First-principles data

| formula | symmetry | functional | superconducting temperature by isotropic Eliashberg theory in r2SCAN [K] | measured |
|---|---|---|---|---|
| tetragonal TaNiPt2 | No. 139 | isotropic Eliashberg theory in r2SCAN | 0.0 | - |
| hexagonal Rh6Sn5Bi | No. 174 | isotropic Eliashberg theory in r2SCAN | 0.0 | - |
| cubic Rh2Ge | No. 225 | isotropic Eliashberg theory in r2SCAN | 0.1 | - |
| PrZn2 | Imma | isotropic Eliashberg theory in r2SCAN | 4.6 | - |
| LuSc3Mo4C8 | P-3m1 | isotropic Eliashberg theory in r2SCAN | 38.8 | - |
| Tm3Os | Pnma | isotropic Eliashberg theory in r2SCAN | 0.2 | - |
| Ac3Os | P6322 | isotropic Eliashberg theory in r2SCAN | 0.3 | - |
| tetragonal ErTi2Pt9 | No. 123 | isotropic Eliashberg theory in r2SCAN | 0.0 | - |
| orthorhombic BaSn | No. 63 | isotropic Eliashberg theory in r2SCAN | 0.0 | - |
| orthorhombic Ti4N3 | No. 65 | isotropic Eliashberg theory in r2SCAN | 1.5 | - |
| hexagonal Mg2CuAl3 | No. 194 | isotropic Eliashberg theory in r2SCAN | 0.2 | - |
| Be4Si2C5 | P-3m1 | isotropic Eliashberg theory in r2SCAN | 9.3 | - |
| orthorhombic Ti4ZnSi2B4 | No. 65 | isotropic Eliashberg theory in r2SCAN | 0.0 | - |
| LuGa3 | Pm-3m | isotropic Eliashberg theory in r2SCAN | 2.2 | superconducting temperature 2.3 K |
| cubic Pm3Pd20P6 | No. 225 | isotropic Eliashberg theory in r2SCAN | 1.3 | - |
| trigonal Hf4TeS | No. 164 | isotropic Eliashberg theory in r2SCAN | 0.0 | - |